PBEsol ΔSCF on r²SCAN+rVV10 geometries run on hydroxylated monoclinic ZrO₂(001) surface (7.5 bridging OH/nm²), C atom (in C12H29N3Ta; bonded to 3 H and C; one of 7 alike) of the adsorbed product of the step O-H* + Ta(NtBu)(NEt2)3 → O-Ta(NtBu)(NEt2)2* + HNEt2, at a coverage of 0.93/nm² (remark: its lab check passed, but had no case like this; the product may have lower forms) finished: C 1s BE (vs. E_vac of the adsorbate-free surface, one-point calibration to experiment) = 289.40 eV
r²SCAN ΔSCF on r²SCAN+rVV10 geometries run on β-phase Si₃N₄(0001) with F and NH densities of 6.0 and 6.0 per nm², C atom (in C11H13Hf; bonded to H, 2 C and Hf; one of 10 alike) of reacted HfCp2Me2 (split into C11H13FHf (with F from the slab, with no bond to the surface) and CH3 (on Si)), at a coverage of 0.67/nm² (remark: its lab check passed, but had no case like this; other products may be lower) finished: C 1s BE (vs. E_vac of the adsorbate-free surface, one-point calibration to experiment) = 290.00 eV
r²SCAN ΔSCF on r²SCAN+rVV10 geometries run on bare NiSi(010), in the setting Pnma, whose b is the shortest axis, C atom (bonded to O and Cr; one of 5 alike) of intact adsorbed Cr(CO)6, coverage 0.89 per nm² (remark: its lab check passed, but had no case like this; the thin slab distorts; the surface is metastable, as it has a lower form; at best metastable, as a reacted form is lower; a charge-transfer final state, so the main line may lie higher) finished: C 1s BE (vs. EF, one-point calibration to experiment) = 286.06 eV
r²SCAN ΔSCF on r²SCAN+rVV10 geometries run on clean Rh(111) surface, C atom (bonded to H, 2 C and Ru; C-C 1.49 to 1.50 Å, C-Ru 2.16 Å) of intact adsorbed RuCp2, at a coverage of 1.01/nm² (remark: its lab check passed, but had no case like this; partly dissociated, with a bond stretched by over 18%; at best metastable, as a reacted form is lower) finished: C 1s BE (vs. EF, one-point calibration to experiment) = 283.63 eV
HSE06 ΔSCF on r²SCAN+rVV10 geometries run on bare MgO(100) surface, C atom (bonded to O and Mo; one of 5 alike) of intact adsorbed Mo(CO)6, at a coverage of 0.71/nm² (remark: its lab check passed, but had no case like this; a bond of the surface opens; less sure, as electrons probably drifted into a level that the hole pulls down) finished: C 1s BE (vs. E_vac of the adsorbate-free surface, one-point calibration to experiment) = 291.45 eV
HSE06 ΔSCF on r²SCAN+rVV10 geometries run on (001)-oriented anatase TiO₂ after surface hydroxylation (4.7 × 10¹⁴ terminal OH groups/cm²), C atom (in C4H8O; bonded to 3 H and C) of reacted butanal (turned into C4H9O2 (with OH from the slab, on Ti)), at a coverage of 0.78/nm² (remark: the real surface's full reconstruction is left out; other products may be lower) finished: C 1s BE (vs. E_vac of the adsorbate-free surface, one-point calibration to experiment) = 290.01 eV
RPBE ΔSCF on r²SCAN+rVV10 geometries run on clean Cu(111) surface, C atom (in C4O4W; bonded to O and W, and to Cu of the surface; one of 2 alike) of the adsorbed product of the step W(CO)5* → W(CO)4* + CO* (earlier: W(CO)6 dissociates at its bond to CO), at a coverage of 1.14/nm² (remark: its lab check passed, but had no case like this; the product may have lower forms) finished: C 1s BE (vs. EF, one-point calibration to experiment) = 285.40 eV
HSE06 ΔSCF on r²SCAN+rVV10 geometries run on hydroxylated monoclinic HfO₂(-111) surface (2.3 terminal OH/nm², 2.3 bridging OH/nm²), C atom (bonded to 2 C and 2 Co) of intact adsorbed dicobalt hexacarbonyl tert-butylacetylene, at a coverage of 0.76/nm² (remark: its lab check passed, but had no case like this; less sure, as electrons probably drifted into a level that the hole pulls down) finished: C 1s BE (vs. E_vac of the adsorbate-free surface, one-point calibration to experiment) = 290.15 eV
PBEsol ΔSCF on r²SCAN+rVV10 geometries run on clean Ir(111) surface, C atom (bonded to 3 H and C; one of 3 alike) of intact adsorbed tBuNH2, at a coverage of 0.98/nm² (remark: its lab check passed, but had no case like this) finished: C 1s BE (vs. EF, one-point calibration to experiment) = 284.28 eV
RPBE ΔSCF on r²SCAN+rVV10 geometries run on clean Ta(110) surface, C atom (in C4H12NSi; bonded to 3 H and Si) of reacted SiMe2(NMe2)2 (split into C4H12NSi (on Ta), C2H5N (on Ta) and H (on Ta)), at a coverage of 0.81/nm² (remark: its lab check passed, but had no case like this; other products may be lower) finished: C 1s BE (vs. EF, one-point calibration to experiment) = 284.20 eV
r²SCAN ΔSCF on r²SCAN+rVV10 geometries run on (2×1)-reconstructed Si(100) surface with one Si–OH and one Si–H per dimer, all Si–OH on the same side of the row, C atom (in a molecule with no bond to the surface; bonded to H, C and N; C-C 1.37 Å, C-N 1.37 Å) of intact adsorbed imidazole, at a coverage of 0.85/nm² (remark: the surface is metastable, as it has a lower form) finished: C 1s BE (vs. E_vac of the adsorbate-free surface, one-point calibration to experiment) = 291.00 eV
r²SCAN ΔSCF on r²SCAN+rVV10 geometries run on clean Ru(0001) surface, C atom (bonded to 3 H and C; one of 4 alike) of intact adsorbed SiH2(NEt2)2, at a coverage of 0.63/nm² (remark: its lab check passed, but had no case like this; at best metastable, as a reacted form is lower) finished: C 1s BE (vs. EF, one-point calibration to experiment) = 284.19 eV
HSE06 ΔSCF on r²SCAN+rVV10 geometries run on (0001)-oriented hexagonal La₂O₃ with a hydroxylated surface carrying 10.0 OH sites per nm², C atom (in C7H11NZr; bonded to 3 H and N; one of 2 alike) of the adsorbed product of the step O-H* + O-Zr(C5H5)(NMe2)2* → (O)2Zr(C5H5)(NMe2)* + HNMe2 (earlier: ZrCp(NMe2)3 binds at O-H and loses NMe2 as HNMe2), at a coverage of 0.83/nm² (remark: its lab check passed, but had no case like this; one of several forms of this termination; the surface is metastable, as it has a lower form; the product may have lower forms; a little less sure, as it converged slowly) finished: C 1s BE (vs. E_vac of the adsorbate-free surface, one-point calibration to experiment) = 289.05 eV
r²SCAN ΔSCF on r²SCAN+rVV10 geometries run on α-cristobalite SiO₂ (101) with silanol number αOH = 4.9 nm⁻² (single silanols), C atom (in C4H13N2OSi; bonded to 3 H and N; one of 4 alike) of the adsorbed product of the step O-SiH(NMe2)2* + H2O2 → O-Si(NMe2)2(OH)* + H2O (earlier: SiH(NMe2)3 binds at O-H and loses NMe2 as HNMe2), at a coverage of 0.61/nm² (remark: its lab check passed, but had no case like this; the product may have lower forms) finished: C 1s BE (vs. E_vac of the adsorbate-free surface, one-point calibration to experiment) = 291.35 eV
PBEsol ΔSCF on r²SCAN+rVV10 geometries run on hydroxylated wurtzite ZnO(0001), with 5.6 bridging OH per nm², C atom (bonded to 3 H and C; one of 2 alike) of intact adsorbed iPrOH, coverage 0.92 per nm² (remark: the slab has an unscreened polarization field; the slab's own field lowers the top's lines by roughly 0.2 eV against the substrate's; at best metastable, as a reacted form is lower; a bond of the surface opens) finished: C 1s BE (vs. E_vac of the adsorbate-free surface, one-point calibration to experiment) = 288.78 eV
HSE06 ΔSCF on r²SCAN+rVV10 geometries run on hydroxylated α-Al₂O₃(0001) slab carrying 15.3 bridging OH groups per square nanometer of surface, C atom (in a molecule with no bond to the surface; bonded to 3 H and C; one of 6 alike) of intact adsorbed Mo(NtBu)2(NMe2)2, at a coverage of 0.73/nm² (remark: its lab check passed, but had no case like this) finished: C 1s BE (vs. E_vac of the adsorbate-free surface, one-point calibration to experiment) = 289.17 eV